Computed values

D03 Cu3Al (Fm-3m) was studied in PBE+SOC, where its electronic density of states near the Fermi level (within about 0.2 eV) equals 0.260 states/eV per atom and its mean carrier speed at the Fermi energy equals 11.82 10⁵ m/s. ZrMo$_2$ Laves phase ([110] axis strained uniaxially by +1.6%) was studied in r2SCAN+rVV10, where its electronic density of states near the Fermi level (within about 0.2 eV) equals 0.515 states/eV per atom. Within PBEsol, NdBC (I4mm) is found to have an electronic density of states near the Fermi level (within about 0.2 eV) of 2.335 states/eV per atom, a mean carrier speed at the Fermi energy of 0.808 10⁵ m/s, a spin polarisation of the electronic states near the Fermi level of 82.27 % and a maximum atom-resolved spin moment of 2.775 μB. orthorhombic HfNbSi$_4$ (Amm2, orthorhombic) was studied in PBE, where its electronic density of states near the Fermi level (within about 0.2 eV) equals 0.466 states/eV per atom. rhombohedral Co$_2$NiCu (R3m, rhombohedral) (ε$_{biax}$ = +1.6% in the (10-10) plane) was studied in r2SCAN, where its electronic density of states near the Fermi level (within about 0.2 eV) equals 0.811 states/eV per atom, its mean carrier speed at the Fermi energy equals 3.544 10⁵ m/s, its spin polarisation of the electronic states near the Fermi level equals -66.18 % and its maximum atom-resolved spin moment equals 1.868 μB. tetragonal ZrNbCN (P4/mmm, tetragonal) was studied in LDA+SOC, where its electronic density of states near the Fermi level (within about 0.2 eV) equals 0.358 states/eV per atom and its mean carrier speed at the Fermi energy equals 7.879 10⁵ m/s. EuPdPtAs2 (P4/nmm) (-1.5% biaxial strain in the (001) plane) was studied in PBE (remark: doubtful: the k-mesh, or the interpolation on it, may be too coarse), where its electronic density of states near the Fermi level (within about 0.2 eV) equals 0.968 states/eV per atom and its spin polarisation of the electronic states near the Fermi level equals 54.47 %. orthorhombic CoW (Pmma, orthorhombic) was studied in PBEsol, where its electronic density of states near the Fermi level (within about 0.2 eV) equals 0.853 states/eV per atom and its mean carrier speed at the Fermi energy equals 3.756 10⁵ m/s. Within LAK, cubic MnPd (Pm-3m, cubic) (remark: not the ground state) is found to have an electronic density of states near the Fermi level (within about 0.2 eV) of 0.434 states/eV per atom, a mean carrier speed at the Fermi energy of 7.494 10⁵ m/s, a spin polarisation of the electronic states near the Fermi level of -38.02 % and a maximum atom-resolved spin moment of 4.224 μB. When MnPd (CuAuI type, P4/mmm) is measured, the ordered moment is 4.4 μB (for Mn, 298 K, neutron diffraction). Within PBEsol, hexagonal Ni$_2$In (P6$_3$/mmc, hexagonal) (under 6 GPa pressure) (remark: doubtful) is found to have an electronic density of states near the Fermi level (within about 0.2 eV) of 0.638 states/eV per atom. Within LDA, trigonal SnMoS$_2$Se$_2$ (P3m1, trigonal) is found to have an electronic density of states near the Fermi level (within about 0.2 eV) of 0.274 states/eV per atom. tetragonal FeMnNiPt (P4/mmm, tetragonal) was studied in PBEsol, where its electronic density of states near the Fermi level (within about 0.2 eV) equals 1.174 states/eV per atom, its spin polarisation of the electronic states near the Fermi level equals -34.23 % and its maximum atom-resolved spin moment equals 3.193 μB. A sheet of Mn4Se3Te (+1.5% uniaxial strain along a shortest lattice vector, other dimensions held) was studied in PBEsol, where its electronic density of states near the Fermi level (within about 0.2 eV) equals 0.474 states/eV per atom, its spin polarisation of the electronic states near the Fermi level equals 32.44 %, its maximum atom-resolved spin moment equals 1.585 μB, its strain energy E$_s$ equals 1.142 meV per atom and its 2D uniaxial stress σ (positive in tension) equals 0.919 N/m. Within PW91, Ru3Rh (Pm-3m) is found to have an electronic density of states near the Fermi level (within about 0.2 eV) of 0.952 states/eV per atom and a mean carrier speed at the Fermi energy of 6.304 10⁵ m/s. Within LDA, Sn2C3 (R3m) is found to have an electronic density of states near the Fermi level (within about 0.2 eV) of 0.147 states/eV per atom. monoclinic TaNbN$_2$ (C2/m, monoclinic) ([100] axis strained uniaxially by -2.4%) was studied in PBE, where its electronic density of states near the Fermi level (within about 0.2 eV) equals 0.357 states/eV per atom and its σ (uniaxial, tension positive) equals -7.147 GPa. Ta3Mo (P4/mmm) (-1.5% biaxial strain in the (001) plane) was studied in PBEsol, where its electronic density of states near the Fermi level (within about 0.2 eV) equals 1.067 states/eV per atom. A sheet of GeSe2 was studied in PBEsol, where its electronic density of states near the Fermi level (within about 0.2 eV) equals 0.316 states/eV per atom. cubic Mn$_3$AlC (Pm-3m, cubic) was studied in PW91, where its electronic density of states near the Fermi level (within about 0.2 eV) equals 0.753 states/eV per atom, its spin polarisation of the electronic states near the Fermi level equals -42.29 % and its maximum atom-resolved spin moment equals 1.265 μB. When it is measured, the ordered moment is 1.25 μB (perovskite type, for Mn). B1 InN (+1.5% (001) biaxial strain, out-of-plane dimension fixed) was studied in PBEsol (remark: doubtful), where its electronic density of states near the Fermi level (within about 0.2 eV) equals 0.018 states/eV per atom and its strain energy E$_s$ equals 6.529 meV per atom. orthorhombic MgPdF$_4$ (Cmmm, orthorhombic) (ε$_{biax}$ = +1% in the (010) plane) was studied in PW91, where its electronic density of states near the Fermi level (within about 0.2 eV) equals 0.828 states/eV per atom, its strain energy E$_s$ equals 1.782 meV per atom and its half-trace of the in-plane stress tensor (compression negative) equals 1.919 GPa. Within PBEsol, cubic BaWO$_3$ (Pm-3m, cubic) is found to have an electronic density of states near the Fermi level (within about 0.2 eV) of 0.328 states/eV per atom. trigonal Ti$_2$Mo$_3$Ni (P3m1, trigonal) (under 2.5 GPa pressure) was studied in revPBE, where its electronic density of states near the Fermi level (within about 0.2 eV) equals 1.143 states/eV per atom. Within r2SCAN, orthorhombic Au$_2$AgSn (Amm2, orthorhombic) is found to have an electronic density of states near the Fermi level (within about 0.2 eV) of 0.261 states/eV per atom.